Ni on Li's site in ferroelectric LiNbO3 (R3c) was studied in DD-RSH-CAM (remark: this method missed its lab check on levels), where its emission bandwidth at 300 K for electron capture by a center of charge +2 equals 0.72 eV.

Ta-site Ni (Ni_Ta) in anosovite-type Ta3N5 (8f site, 6-fold N coordination, ⟨d⟩ = 2.09 Å) was studied in DD-RSH-CAM (remark: this method missed its lab check on levels), where its emission bandwidth at 300 K for electron capture by a center of charge -2 equals 0.53 eV.

Within DFT-HSE06, Si-site Be (Be_Si) in Si2ON2 (#36) is found to have an emission bandwidth at 300 K for electron capture by a center of charge -1 of 0.80 eV.

P-site Sn (Sn_P) in GaP was studied in DD-RSH-CAM (remark: this method missed its lab check on levels), where its emission bandwidth at 300 K for electron capture by a center of charge 0 equals 0.31 eV.